Computed values

Crystal & Symmetry & System & Theory & Lowest optical phonon at the zone centre (negative if imaginary) [cm⁻¹] \\
\hline
Sc3InSTe5 & Cm & - & rVV10 & 32.65 \\
In2Cu2NiRhZr2 & P-4m2 & - & PET-OMat-S (machine-learned potential) & 43.11 \\
Ge7C3 & Cm & - & PET-OMAD-S (machine-learned potential) & 67.84 \\
Al2CaP2 & R-3m & - & PET-OMAD-S (machine-learned potential) & 119.0 \\
Ga6InN5As2 & R3m & - & MACE-MPA-0 (machine-learned potential) & 13.58 \\
Ni4AlCo3 & P2/m & - & PET-OMat-S (machine-learned potential) & 140.8 \\
TiK2Br4I2 & C2/m & - & PET-OMat-S (machine-learned potential) & -30.35 \\
LiKCsSb & P2_1/m & - & DFT (PBEsol) & 40.70 \\
Al3P2As & Immm & - & GFN1-xTB (tight binding) & 124.4 \\
ZrRuCoGa & F-43m & - & DFT (PBEsol) & 195.9 \\
CuCo7Ta3Ti & P3m1 & - & EAM (force field) & 54.63 \\
HgAg2SiSeTe3 & Cm & - & DFT (PBEsol) & 21.15 \\
C10H12N2O8S2 & P-1 & - & rVV10 & 53.56 \\
CuLi2Sr & Cmcm & - & PET-OMat-S (machine-learned potential) & 53.46 \\
HgBeGeSe4 & I-4 & - & DFT (PBEsol) & 51.70 \\
NbMo2WO8 & P2/m & - & PET-MAD-S 1.6 (machine-learned potential) & 92.56 \\
LaFAt2 & R3m & - & PET-MAD-S 1.6+D3(BJ) (machine-learned potential) & 46.09 \\
Ni2PtCo3W2 & Pmm2 & - & DFT (PBEsol) & 99.86 \\
B2 HfRu & Pm-3m & +3% uniaxial strain along [111] & DFT (PBEsol) & 156.7 \\
Zn3MgSTe3 & R3m & - & DFT (PBEsol) & 28.77 \\
Al2Cu2IrPt & Fmm2 & - & DFT (PBEsol) & -125.4 \\
CuCoTi6 & I4/mmm & - & HSE06 hybrid DFT & 127.6 \\
VTa2WC3 & R3m & - & PET-OMat-S (machine-learned potential) & 51.38 \\
NiPt4Co2Fe & P2/m & - & PET-OMat-S (machine-learned potential) & 41.05 \\